Relaxed structures from a DFT study of Ca at the coincidence interface of Mo(001) with TiN(001)

They can include metastable forms and reference structures, such as a clean host or a free molecule. Learned potentials proposed many of the starting structures, and made any amorphous part.

A periodic cell (1 Ca and 127 Mo atoms), relaxed in r2SCAN:
128
Lattice="12.6031 0 0 0 12.6031 0 0 0 12.6031" pbc="T T T"
Ca 0 0 0
Mo 3.169 0.001 0.001
Mo 6.301 0 0
Mo -0.001 3.17 0
Mo 3.158 3.16 -0.001
Mo 6.301 3.153 0
Mo 9.443 3.16 -0.001
Mo 0 6.302 0
Mo 3.153 6.302 0
Mo 6.301 6.302 0
Mo 9.45 6.302 -0.001
Mo 0 9.434 -0.001
Mo 3.159 9.444 0
Mo 9.444 9.444 0
Mo 6.301 9.451 0
Mo 1.622 1.623 1.621
Mo 4.739 1.577 1.575
Mo 7.863 1.576 1.576
Mo 10.981 1.624 1.622
Mo 1.576 4.74 1.575
Mo 4.725 4.726 1.575
Mo 7.877 4.726 1.575
Mo 11.028 4.74 1.575
Mo 1.575 7.864 1.575
Mo 4.725 7.878 1.575
Mo 7.877 7.878 1.574
Mo 11.027 7.864 1.576
Mo 1.623 10.981 1.621
Mo 4.739 11.028 1.575
Mo 7.864 11.028 1.576
Mo 10.981 10.981 1.623
Mo 3.145 3.146 3.145
Mo 9.457 3.146 3.145
Mo 3.145 9.458 3.145
Mo 9.457 9.458 3.145
Mo -0.001 0.001 3.169
Mo 3.158 0 3.159
Mo 6.301 0.001 3.152
Mo 9.443 0 3.159
Mo -0.001 3.16 3.159
Mo 6.301 3.153 3.152
Mo 0 6.302 3.153
Mo 3.151 6.302 3.151
Mo 6.3 6.302 3.155
Mo 9.451 6.302 3.152
Mo -0.001 9.444 3.159
Mo 6.301 9.451 3.151
Mo 1.576 1.576 4.739
Mo 4.725 1.576 4.725
Mo 7.877 1.576 4.725
Mo 11.027 1.576 4.739
Mo 1.575 4.727 4.725
Mo 4.728 4.73 4.729
Mo 7.873 4.729 4.728
Mo 11.027 4.726 4.725
Mo 1.575 7.878 4.726
Mo 4.728 7.875 4.729
Mo 7.874 7.875 4.728
Mo 11.028 7.878 4.725
Mo 1.576 11.028 4.739
Mo 4.725 11.028 4.725
Mo 7.877 11.029 4.726
Mo 11.027 11.028 4.739
Mo 0 0.001 6.301
Mo 3.152 0.001 6.301
Mo 6.301 0 6.301
Mo 9.45 0.001 6.301
Mo 0 3.153 6.301
Mo 3.151 3.153 6.302
Mo 6.301 3.157 6.301
Mo 9.451 3.153 6.301
Mo 0 6.302 6.301
Mo 3.156 6.302 6.301
Mo 6.301 6.302 6.301
Mo 9.447 6.302 6.301
Mo 6.301 9.447 6.301
Mo -0.001 9.451 6.301
Mo 3.152 9.452 6.301
Mo 9.451 9.452 6.301
Mo 1.575 1.576 7.863
Mo 4.725 1.575 7.877
Mo 7.877 1.576 7.877
Mo 11.027 1.576 7.863
Mo 1.575 4.726 7.877
Mo 4.729 4.729 7.874
Mo 7.874 4.729 7.874
Mo 11.028 4.726 7.877
Mo 1.575 7.878 7.878
Mo 4.729 7.875 7.874
Mo 7.875 7.874 7.874
Mo 11.027 7.877 7.877
Mo 1.575 11.028 7.863
Mo 4.725 11.029 7.877
Mo 7.877 11.028 7.878
Mo 11.027 11.028 7.864
Mo 0 0 9.433
Mo 3.159 0.001 9.444
Mo 9.444 0.001 9.443
Mo 0 3.16 9.444
Mo -0.001 6.302 9.45
Mo 6.302 6.302 9.447
Mo 0 9.444 9.444
Mo 6.302 0.001 9.45
Mo 3.145 3.146 9.457
Mo 9.458 3.146 9.457
Mo 6.301 3.153 9.451
Mo 3.152 6.302 9.451
Mo 9.451 6.302 9.451
Mo 3.146 9.458 9.457
Mo 6.302 9.451 9.45
Mo 9.457 9.458 9.457
Mo 1.622 1.623 10.98
Mo 4.739 1.576 11.026
Mo 7.863 1.576 11.028
Mo 10.98 1.622 10.982
Mo 1.576 4.74 11.027
Mo 4.725 4.726 11.028
Mo 7.877 4.726 11.027
Mo 11.027 4.739 11.027
Mo 1.575 7.864 11.027
Mo 4.726 7.878 11.028
Mo 7.877 7.878 11.027
Mo 11.027 7.864 11.028
Mo 1.621 10.98 10.98
Mo 4.739 11.028 11.026
Mo 7.864 11.027 11.027
Mo 10.981 10.981 10.981
Mo 9.433 0 12.602

A periodic cell (1 Ca and 128 Mo atoms), relaxed in r2SCAN:
129
Lattice="12.6031 0 0 0 12.6031 0 0 0 12.6031" pbc="T T T"
Mo 6.26 2.95 0.002
Mo 0.011 3.145 0.001
Mo 9.463 3.137 0.002
Mo 3.153 3.153 0.003
Ca 7.17 5.451 0.002
Mo 0.029 6.299 0.001
Mo 3.061 6.287 0.003
Mo 9.66 6.346 0.001
Mo 5.631 6.968 0.002
Mo 0 9.456 0.002
Mo 3.129 9.474 0.001
Mo 6.314 9.54 0.002
Mo 9.447 9.452 0.001
Mo 0.004 12.599 0.001
Mo 3.148 12.602 0.002
Mo 6.303 12.574 0.003
Mo 9.458 12.59 0.002
Mo 7.894 1.521 1.588
Mo 1.582 1.571 1.576
Mo 4.718 1.551 1.589
Mo 11.046 1.556 1.573
Mo 1.577 4.713 1.585
Mo 4.722 4.709 1.595
Mo 11.08 4.708 1.588
Mo 1.553 7.886 1.594
Mo 7.895 7.887 1.595
Mo 11.053 7.887 1.587
Mo 1.57 11.033 1.574
Mo 4.717 11.049 1.592
Mo 7.89 11.026 1.584
Mo 11.032 11.022 1.577
Mo 4.573 8.03 1.823
Mo 8.072 4.525 1.96
Mo 6.293 6.31 3.147
Mo 3.145 0.011 3.16
Mo 0.019 3.14 3.159
Mo 3.16 3.149 3.153
Mo 6.282 3.105 3.194
Mo 9.523 3.078 3.219
Mo 0.009 6.299 3.159
Mo 3.117 6.289 3.188
Mo 9.497 6.318 3.192
Mo 9.453 9.441 3.151
Mo 3.099 9.504 3.213
Mo 6.314 9.485 3.187
Mo 12.591 9.458 3.16
Mo 0.004 12.6 3.153
Mo 6.303 12.594 3.16
Mo 9.463 12.584 3.159
Mo 7.883 1.547 4.745
Mo 11.06 1.543 4.739
Mo 1.586 1.573 4.729
Mo 4.726 1.569 4.731
Mo 1.584 4.717 4.733
Mo 4.737 4.726 4.735
Mo 11.052 4.72 4.744
Mo 1.566 7.875 4.744
Mo 7.876 7.866 4.734
Mo 11.032 7.877 4.729
Mo 1.566 11.037 4.732
Mo 4.728 11.035 4.742
Mo 7.886 11.017 4.732
Mo 11.029 11.017 4.73
Mo 7.886 4.716 4.788
Mo 4.723 7.878 4.767
Mo 3.151 0.007 6.303
Mo 12.6 0.002 6.303
Mo 0.024 3.15 6.303
Mo 6.3 3.137 6.304
Mo 9.475 3.127 6.303
Mo 3.158 3.151 6.304
Mo 0.008 6.301 6.303
Mo 3.151 6.296 6.304
Mo 6.303 6.298 6.304
Mo 9.464 6.3 6.303
Mo 9.452 9.444 6.303
Mo 3.144 9.459 6.304
Mo 6.306 9.451 6.303
Mo 12.595 9.453 6.304
Mo 6.302 12.594 6.304
Mo 9.452 12.58 6.303
Mo 7.885 4.716 7.82
Mo 4.724 7.878 7.84
Mo 7.882 1.547 7.862
Mo 11.06 1.541 7.867
Mo 1.586 1.572 7.877
Mo 4.725 1.569 7.878
Mo 1.585 4.716 7.875
Mo 4.736 4.726 7.873
Mo 11.053 4.717 7.861
Mo 1.567 7.873 7.864
Mo 7.876 7.865 7.872
Mo 11.032 7.875 7.877
Mo 1.566 11.036 7.875
Mo 4.728 11.035 7.864
Mo 7.885 11.016 7.874
Mo 11.029 11.016 7.877
Mo 3.144 0.012 9.448
Mo 0.019 3.14 9.447
Mo 6.282 3.104 9.414
Mo 9.522 3.079 9.388
Mo 0.009 6.3 9.447
Mo 3.116 6.289 9.42
Mo 9.496 6.32 9.414
Mo 3.099 9.503 9.395
Mo 6.313 9.486 9.42
Mo 12.591 9.458 9.447
Mo 6.302 12.592 9.448
Mo 9.463 12.584 9.447
Mo 3.16 3.15 9.456
Mo 6.292 6.309 9.461
Mo 9.453 9.442 9.454
Mo 0.004 12.599 9.454
Mo 8.07 4.523 10.647
Mo 4.572 8.029 10.785
Mo 4.716 1.549 11.019
Mo 7.891 1.52 11.02
Mo 1.581 1.571 11.03
Mo 11.045 1.555 11.031
Mo 1.576 4.714 11.023
Mo 4.722 4.706 11.015
Mo 11.079 4.71 11.017
Mo 1.553 7.888 11.014
Mo 7.892 7.884 11.011
Mo 11.052 7.885 11.017
Mo 1.57 11.032 11.036
Mo 4.715 11.048 11.013
Mo 7.888 11.025 11.022
Mo 11.03 11.021 11.03

A periodic cell (1 Ca, 73 Mo, 36 N and 36 Ti atoms), relaxed in r2SCAN with the first 26 atoms held:
146
Lattice="6.3013 6.3013 0 -6.3013 6.3013 0 -0.3913 -0.3913 23.6406" pbc="T T T"
Ti 0.128 2.231 19.224
N -2.032 6.373 19.151
Ti 2.118 4.221 19.257
N -4.114 4.291 19.339
Ti 0.077 6.375 19.267
Ti -2.03 8.482 19.267
Ti 2.101 8.51 19.252
Ti 0.106 10.506 19.252
Ti -2.035 4.213 19.351
N 0.045 4.298 19.352
N 4.235 4.281 19.358
N 2.178 6.338 19.358
Ti -4.191 6.37 19.351
Ti 4.269 6.372 19.354
N 0.043 8.448 19.354
N -4.107 8.45 19.352
N 0.029 0.049 19.465
N -2.054 2.132 19.465
Mo -3.588 4.816 21.495
Mo -0.289 4.812 21.5
Mo 2.977 5.08 21.509
Mo -3.592 8.115 21.5
Mo -0.277 8.128 21.508
Mo -0.518 1.585 21.584
Mo 3.044 7.966 21.555
Mo -0.438 11.449 21.555
Mo 0.069 2.17 0.979
Mo -3.087 5.316 0.969
Mo 0.055 5.32 0.955
Mo 3.196 5.296 0.969
Mo -3.081 8.458 0.956
Mo 0.049 8.452 0.968
Mo 3.19 8.468 0.977
Mo 0.066 11.594 0.977
Mo -1.52 3.743 2.504
Mo 1.635 3.735 2.495
Mo -4.66 6.881 2.504
Mo -1.517 6.885 2.483
Mo 1.625 6.882 2.503
Mo 4.78 6.88 2.55
Mo -1.52 10.026 2.503
Mo 1.631 10.032 2.51
Mo 0.06 2.161 4.097
Mo -3.093 5.309 4.121
Mo 0.057 5.318 4.094
Mo 3.206 5.305 4.122
Mo -3.083 8.459 4.095
Mo 0.057 8.458 4.13
Mo 3.199 8.46 4.102
Mo 0.058 11.601 4.102
Mo -1.527 3.743 5.632
Mo 1.644 3.744 5.63
Mo -4.659 6.873 5.631
Mo 4.773 6.871 5.645
Mo -1.512 6.889 5.661
Mo 1.629 6.888 5.665
Mo -1.512 10.03 5.666
Mo 1.627 10.028 5.666
Mo 0.06 2.159 7.158
Mo 0.059 5.338 7.233
Mo -3.061 8.459 7.233
Mo 3.182 8.46 7.229
Mo 0.06 11.583 7.23
Mo -3.091 5.309 7.272
Mo 3.21 5.307 7.267
Mo 0.058 8.458 7.316
Mo 1.549 3.646 8.678
Mo -1.425 3.651 8.676
Mo -4.752 6.975 8.676
Mo 4.87 6.969 8.677
Mo -1.568 6.834 8.824
Mo 1.686 6.829 8.819
Mo -1.57 10.085 8.823
Mo 1.688 10.088 8.817
Mo 0.057 5.405 10.348
Mo -2.99 8.457 10.35
Mo 3.13 8.455 10.323
Mo 0.053 11.526 10.331
Mo 0.068 2.159 10.596
Ca 0.071 8.463 10.718
Mo -2.192 4.395 11.005
Mo 2.295 4.395 11.008
Mo -4.01 6.216 11.006
Mo 4.113 6.214 11.016
N 0.057 6.402 12.821
N -2.003 8.461 12.819
Ti 0.054 0.083 12.942
Ti -2.021 2.158 12.941
N 0.052 2.155 12.881
Ti 2.126 2.16 12.949
Ti 0.057 4.228 12.946
N 2.112 8.459 12.863
N 0.055 10.518 12.86
Ti -4.219 4.184 12.986
N -2.045 4.258 13.013
N 2.157 4.259 13.023
N -4.146 6.359 13.015
Ti -1.969 6.434 12.97
Ti 2.084 6.431 12.98
N 4.257 6.36 13.027
Ti -1.972 10.487 12.979
Ti 0.057 8.46 13.265
Ti -2.048 4.258 15.031
Ti -4.145 6.356 15.032
N -2.044 6.36 15.043
N 0.056 0.062 15.076
N -2.041 2.159 15.074
Ti 0.054 2.157 15.109
N 2.152 2.157 15.062
N -4.143 4.262 15.076
N 0.055 4.255 15.062
Ti 2.16 4.262 15.052
N 4.258 4.262 15.075
Ti 0.062 6.329 15.09
N 2.159 6.361 15.075
Ti 4.254 6.357 15.05
Ti -2.075 8.466 15.089
Ti 2.19 8.461 15.117
Ti 0.056 10.594 15.118
N 0.057 8.462 15.165
N 0.058 2.162 17.182
N -2.042 4.247 17.205
Ti -4.117 4.287 17.203
Ti 0.037 4.274 17.202
N 2.157 4.261 17.183
Ti 4.252 4.297 17.221
Ti -2.059 6.346 17.197
N -4.158 6.362 17.206
N 0.064 6.355 17.199
Ti 2.193 6.356 17.221
N 4.265 6.368 17.225
Ti -4.131 8.442 17.201
Ti 0.043 8.447 17.168
N -2.05 8.47 17.199
N 2.167 8.462 17.204
N 0.057 10.572 17.204
Ti 0.038 0.067 17.256
Ti -2.037 2.142 17.256
Mo -1.912 6.492 22.931
Mo 1.242 3.344 22.979
Mo -1.909 3.368 23.016
Mo -5.037 6.494 23.016
Mo 1.219 6.497 22.977
Mo -1.906 9.624 22.977
Mo 1.231 9.633 22.987
Mo 4.383 6.486 23.164

A periodic cell (1 Ca, 73 Mo, 36 N and 36 Ti atoms), relaxed in r2SCAN with the first 26 atoms held:
146
Lattice="6.3013 6.3013 0 -6.3013 6.3013 0 -0.3913 -0.3913 23.6406" pbc="T T T"
Ti 0.128 2.231 19.224
N -2.032 6.373 19.151
Ti 2.118 4.221 19.257
N -4.114 4.291 19.339
Ti 0.077 6.375 19.267
Ti -2.03 8.482 19.267
Ti 2.101 8.51 19.252
Ti 0.106 10.506 19.252
Ti -2.035 4.213 19.351
N 0.045 4.298 19.352
N 4.235 4.281 19.358
N 2.178 6.338 19.358
Ti -4.191 6.37 19.351
Ti 4.269 6.372 19.354
N 0.043 8.448 19.354
N -4.107 8.45 19.352
N 0.029 0.049 19.465
N -2.054 2.132 19.465
Mo -3.588 4.816 21.495
Mo -0.289 4.812 21.5
Mo 2.977 5.08 21.509
Mo -3.592 8.115 21.5
Mo -0.277 8.128 21.508
Mo -0.518 1.585 21.584
Mo 3.044 7.966 21.555
Mo -0.438 11.449 21.555
Mo 0.07 2.172 0.981
Mo -3.085 5.318 0.966
Mo 0.057 5.324 0.959
Mo 3.196 5.298 0.969
Mo -3.077 8.459 0.96
Mo 0.051 8.454 0.959
Mo 3.192 8.47 0.981
Mo 0.068 11.595 0.981
Mo -1.517 3.744 2.501
Mo 1.637 3.738 2.492
Mo -4.659 6.885 2.501
Mo -1.515 6.887 2.491
Mo 1.627 6.886 2.509
Mo 4.782 6.883 2.548
Mo -1.517 10.029 2.509
Mo 1.633 10.036 2.517
Mo 0.061 2.162 4.093
Mo -3.091 5.312 4.115
Mo 0.059 5.318 4.102
Mo 3.21 5.31 4.117
Mo -3.085 8.462 4.103
Mo 0.059 8.461 4.105
Mo 3.203 8.463 4.111
Mo 0.06 11.605 4.111
Mo -1.517 3.739 5.622
Mo 1.639 3.741 5.618
Mo -4.665 6.884 5.621
Mo 4.782 6.883 5.638
Mo -1.515 6.888 5.673
Mo 1.637 6.888 5.675
Mo -1.515 10.039 5.677
Mo 1.634 10.036 5.678
Mo 0.061 2.162 7.188
Mo 0.061 5.352 7.25
Mo -3.05 8.463 7.248
Mo 0.059 8.462 7.212
Mo 3.172 8.463 7.249
Mo -3.087 5.314 7.264
Mo 3.212 5.311 7.261
Mo 0.062 11.576 7.251
Mo -1.479 3.706 8.629
Mo 1.607 3.704 8.626
Mo -4.695 6.923 8.628
Mo 4.815 6.918 8.633
Mo -1.567 6.837 8.868
Mo 1.69 6.83 8.864
Mo -1.572 10.092 8.867
Mo 1.694 10.095 8.862
Mo 0.07 8.469 10.003
Ca 0.059 2.161 10.632
Mo 0.062 5.634 10.584
Mo -2.773 8.464 10.581
Mo 2.892 8.459 10.58
Mo 0.06 11.297 10.574
Mo -2.195 4.407 10.988
Mo 2.307 4.411 10.991
Mo -3.998 6.209 10.991
Mo 4.112 6.211 10.997
Ti 0.059 8.461 12.664
N 0.059 6.34 12.826
N -2.063 8.462 12.823
N 2.181 8.459 12.843
N 0.056 10.582 12.845
Ti 0.058 0.095 13.032
Ti -2.006 2.161 13.032
N 0.054 2.156 13.006
Ti 2.121 2.163 13.034
Ti -4.211 4.191 13.009
Ti 0.06 4.223 13.033
N -2.052 4.27 13.015
N 2.169 4.271 13.024
N -4.134 6.352 13.016
Ti -1.975 6.428 12.997
Ti 2.094 6.428 13.009
N 4.251 6.353 13.029
Ti -1.975 10.497 13.008
Ti -2.041 4.256 15.047
Ti -4.147 6.361 15.048
N -2.044 6.36 15.045
N 0.06 8.463 15.024
N -2.057 2.16 15.109
Ti 0.059 2.162 15.148
N -4.141 4.263 15.075
N 0.056 4.276 15.096
Ti 2.156 4.258 15.065
N 4.26 4.264 15.075
N -6.243 6.348 15.11
Ti 0.061 6.387 15.057
N 2.162 6.363 15.075
Ti 4.263 6.364 15.066
N -4.127 8.46 15.096
Ti -2.015 8.465 15.056
Ti 2.131 8.464 15.084
Ti 0.059 10.535 15.084
N 0.057 2.16 17.213
Ti -4.125 4.279 17.188
N -2.045 4.25 17.214
Ti 0.039 4.285 17.201
N 2.16 4.262 17.191
Ti 4.26 4.289 17.205
N -4.155 6.36 17.214
Ti -2.052 6.353 17.19
N 0.065 6.365 17.184
Ti 2.185 6.363 17.205
N 4.263 6.366 17.232
Ti -4.121 8.443 17.2
Ti 0.046 8.45 17.2
N -2.039 8.47 17.184
N 2.158 8.463 17.188
N 0.059 10.562 17.188
Ti 0.042 0.055 17.252
Ti -2.048 2.144 17.252
Mo -1.911 6.494 22.937
Mo 1.243 3.345 22.977
Mo -1.908 3.369 23.015
Mo -5.036 6.497 23.015
Mo 1.223 6.498 22.979
Mo -1.905 9.628 22.979
Mo 1.234 9.636 22.99
Mo 4.385 6.488 23.163

A periodic cell (1 Ca, 73 Mo, 36 N and 36 Ti atoms), relaxed in r2SCAN with the first 26 atoms held:
146
Lattice="6.3013 6.3013 0 -6.3013 6.3013 0 -0.3913 -0.3913 23.6406" pbc="T T T"
Ti 0.128 2.231 19.224
N -2.032 6.373 19.151
Ti 2.118 4.221 19.257
N -4.114 4.291 19.339
Ti 0.077 6.375 19.267
Ti -2.03 8.482 19.267
Ti 2.101 8.51 19.252
Ti 0.106 10.506 19.252
Ti -2.035 4.213 19.351
N 0.045 4.298 19.352
N 4.235 4.281 19.358
N 2.178 6.338 19.358
Ti -4.191 6.37 19.351
Ti 4.269 6.372 19.354
N 0.043 8.448 19.354
N -4.107 8.45 19.352
N 0.029 0.049 19.465
N -2.054 2.132 19.465
Mo -3.588 4.816 21.495
Mo -0.289 4.812 21.5
Mo 2.977 5.08 21.509
Mo -3.592 8.115 21.5
Mo -0.277 8.128 21.508
Mo -0.518 1.585 21.584
Mo 3.044 7.966 21.555
Mo -0.438 11.449 21.555
Mo 0.053 5.358 0.949
Mo 0.068 2.207 0.97
Mo 3.194 5.332 0.955
Mo -3.087 5.355 0.952
Mo -3.083 8.498 0.951
Mo 0.048 8.491 0.952
Mo 3.191 8.508 0.971
Mo 0.066 11.632 0.974
Mo -1.521 3.798 2.491
Mo 1.632 3.79 2.485
Mo -4.662 6.938 2.501
Mo -1.518 6.942 2.463
Mo 1.626 6.94 2.481
Mo 4.782 6.939 2.549
Mo -1.52 10.085 2.495
Mo 1.631 10.092 2.505
Mo 0.058 2.231 4.079
Mo -3.094 5.387 4.083
Mo 0.056 5.388 4.084
Mo 3.206 5.383 4.084
Mo -3.093 8.535 4.09
Mo 0.055 8.537 4.091
Mo 3.205 8.537 4.099
Mo 0.057 11.677 4.098
Mo -1.515 3.837 5.61
Mo 1.628 3.838 5.61
Mo -4.671 6.972 5.629
Mo -1.517 6.98 5.602
Mo 1.631 6.98 5.605
Mo 4.78 6.972 5.647
Mo -1.523 10.139 5.657
Mo 1.635 10.136 5.662
Mo 0.058 2.263 7.156
Mo -3.086 5.42 7.214
Mo 3.201 5.417 7.214
Mo 0.057 5.454 7.212
Mo -3.069 8.562 7.218
Mo 0.055 8.569 7.199
Mo 3.185 8.563 7.22
Mo 0.057 11.7 7.23
Mo -1.423 3.74 8.705
Mo 1.546 3.734 8.708
Mo -1.639 7.006 8.659
Mo 1.754 7.007 8.658
Mo -4.757 7.124 8.732
Mo 4.872 7.127 8.741
Mo -1.667 10.255 8.807
Mo 1.786 10.257 8.812
Mo 0.059 8.837 10.038
Mo 0.058 11.531 10.296
Mo 0.061 2.271 10.508
Ca 0.059 5.872 10.643
Mo -2.373 8.4 10.9
Mo 2.476 8.394 10.912
Mo -2.337 4.18 10.982
Mo 2.452 4.188 10.986
Mo -3.882 6.263 10.95
Mo 3.988 6.268 10.958
N 0.055 2.119 12.89
Ti -6.245 6.356 12.917
Ti 0.059 8.413 12.893
N 0.055 10.548 12.947
Ti -1.985 2.122 13.017
Ti 2.097 2.124 13.019
Ti -4.238 4.212 13.001
N -2.043 4.211 13.024
Ti 0.06 4.178 13.038
N 2.16 4.212 13.034
N -4.144 6.328 12.996
Ti -1.985 6.318 13.049
N 0.057 6.303 12.982
N 4.259 6.328 13.009
N -2.048 8.416 12.954
N 2.164 8.415 12.973
Ti -1.95 10.518 12.998
Ti 2.103 6.318 13.061
Ti -2.023 8.437 15.042
N -2.051 2.131 15.103
Ti 0.056 2.124 15.131
N -4.143 4.236 15.083
Ti -2.045 4.223 15.058
N 0.056 4.225 15.094
Ti 2.158 4.226 15.077
N -6.244 6.334 15.082
Ti -4.163 6.333 15.051
N -2.054 6.33 15.075
Ti 0.061 6.339 15.104
N 2.168 6.333 15.104
Ti 4.275 6.338 15.071
N -4.135 8.43 15.091
N 0.058 8.44 15.055
Ti 2.139 8.435 15.066
N -2.04 10.538 15.082
Ti 0.058 10.541 15.123
N 0.057 2.145 17.195
N -2.046 4.234 17.219
N 2.16 4.247 17.195
Ti -4.125 4.27 17.207
Ti 0.037 4.263 17.209
Ti 4.26 4.283 17.223
N -4.157 6.347 17.211
Ti -2.054 6.335 17.2
Ti 2.189 6.347 17.223
N 0.065 6.35 17.213
N 4.265 6.353 17.23
Ti -4.125 8.43 17.203
Ti 0.047 8.437 17.202
N -2.042 8.459 17.188
N 2.159 8.451 17.19
N 0.058 10.554 17.204
Ti 0.04 0.049 17.268
Ti -2.046 2.128 17.253
Mo -1.912 6.511 22.922
Mo -1.909 3.387 23.009
Mo 1.244 3.365 22.973
Mo -5.037 6.515 23.012
Mo 1.221 6.517 22.966
Mo -1.906 9.645 22.974
Mo 1.229 9.656 22.985
Mo 4.384 6.504 23.164

A periodic cell (1 Ca, 73 Mo, 36 N and 36 Ti atoms), relaxed in r2SCAN with the first 26 atoms held:
146
Lattice="6.3013 6.3013 0 -6.3013 6.3013 0 -0.3913 -0.3913 23.6406" pbc="T T T"
Ti 0.128 2.231 19.224
N -2.032 6.373 19.151
Ti 2.118 4.221 19.257
N -4.114 4.291 19.339
Ti 0.077 6.375 19.267
Ti -2.03 8.482 19.267
Ti 2.101 8.51 19.252
Ti 0.106 10.506 19.252
Ti -2.035 4.213 19.351
N 0.045 4.298 19.352
N 4.235 4.281 19.358
N 2.178 6.338 19.358
Ti -4.191 6.37 19.351
Ti 4.269 6.372 19.354
N 0.043 8.448 19.354
N -4.107 8.45 19.352
N 0.029 0.049 19.465
N -2.054 2.132 19.465
Mo -3.588 4.816 21.495
Mo -0.289 4.812 21.5
Mo 2.977 5.08 21.509
Mo -3.592 8.115 21.5
Mo -0.277 8.128 21.508
Mo -0.518 1.585 21.584
Mo 3.044 7.966 21.555
Mo -0.438 11.449 21.555
Mo 0.012 5.322 0.949
Mo 0.028 2.172 0.974
Mo -3.128 5.317 0.954
Mo 3.154 5.296 0.954
Mo -3.122 8.46 0.955
Mo 0.005 8.451 0.951
Mo 3.15 8.468 0.971
Mo 0.023 11.595 0.973
Mo -1.579 3.743 2.492
Mo 1.574 3.736 2.493
Mo -4.721 6.884 2.503
Mo -1.579 6.886 2.479
Mo 1.564 6.883 2.482
Mo 4.72 6.882 2.54
Mo -1.583 10.028 2.497
Mo 1.57 10.034 2.49
Mo -0.015 2.161 4.079
Mo -3.175 5.31 4.086
Mo -0.025 5.312 4.09
Mo 3.125 5.306 4.085
Mo -3.166 8.46 4.093
Mo -0.027 8.459 4.092
Mo 3.123 8.461 4.093
Mo -0.024 11.608 4.098
Mo -1.626 3.73 5.612
Mo 1.54 3.736 5.63
Mo -4.763 6.882 5.631
Mo 1.532 6.885 5.607
Mo 4.672 6.888 5.628
Mo 1.53 10.032 5.611
Mo -1.625 6.88 5.657
Mo -1.625 10.041 5.661
Mo -0.051 2.159 7.157
Mo -3.207 5.302 7.217
Mo -0.048 5.334 7.221
Mo 3.093 5.314 7.214
Mo -3.186 8.46 7.232
Mo -0.063 8.458 7.204
Mo 3.059 8.459 7.211
Mo -0.048 11.586 7.221
Mo -1.521 3.642 8.709
Mo 1.392 3.646 8.736
Mo 1.51 6.766 8.661
Mo -4.909 6.975 8.736
Mo 4.784 6.973 8.711
Mo 1.511 10.154 8.664
Mo -1.744 6.731 8.815
Mo -1.743 10.187 8.812
Mo -0.325 8.46 10.037
Mo -3.015 8.462 10.302
Mo -0.064 2.158 10.515
Ca 2.643 8.459 10.646
Mo 0.127 6.026 10.9
Mo -4.05 6.088 10.949
Mo 0.123 10.89 10.905
Mo -1.969 4.541 10.987
Mo 2.255 4.531 10.951
Mo 4.332 6.076 10.996
N 0.093 2.158 12.891
Ti 2.162 2.163 12.926
N -2.027 8.463 12.914
Ti 0.106 8.464 12.895
Ti 0.095 0.118 13.015
Ti -1.964 2.16 13.034
Ti 0.099 4.2 13.019
N -1.993 4.26 13.026
N 2.193 4.262 13.005
N -4.11 6.36 12.995
N 0.104 6.356 12.954
N 4.309 6.363 13.04
Ti -1.996 6.456 12.992
N 2.219 8.459 12.996
Ti -1.997 10.471 12.999
N 0.103 10.569 12.968
Ti -4.103 4.203 13.06
Ti 2.201 6.417 13.059
Ti -4.121 6.373 15.049
Ti 0.087 6.379 15.044
N -2.007 2.16 15.107
Ti 0.095 2.161 15.129
Ti 2.185 4.247 15.071
N -4.112 4.271 15.103
Ti -2.009 4.259 15.059
N 0.085 4.27 15.091
N -6.214 6.355 15.104
N -2.018 6.362 15.054
N 2.189 6.355 15.104
Ti 4.295 6.36 15.078
N -4.115 8.461 15.066
Ti -2.022 8.468 15.097
N 0.082 8.463 15.054
Ti 2.178 8.465 15.125
Ti 0.084 10.546 15.063
N -2.015 10.564 15.083
N 0.073 2.16 17.194
Ti -4.107 4.285 17.207
N -2.029 4.25 17.217
Ti 0.053 4.281 17.203
N 2.172 4.261 17.188
Ti 4.27 4.29 17.224
N -4.143 6.362 17.211
Ti -2.043 6.355 17.199
N 0.078 6.364 17.189
Ti 2.205 6.36 17.224
N 4.278 6.367 17.236
Ti -4.114 8.442 17.212
N -2.03 8.47 17.201
Ti 0.057 8.451 17.201
N 2.175 8.463 17.215
N 0.072 10.564 17.189
Ti 0.052 0.057 17.254
Ti -2.026 2.143 17.262
Mo -1.936 6.493 22.931
Mo 1.22 3.34 22.976
Mo -1.931 3.368 23.01
Mo -5.057 6.498 23.016
Mo 1.2 6.497 22.965
Mo -1.93 9.628 22.974
Mo 1.208 9.638 22.978
Mo 4.36 6.488 23.159
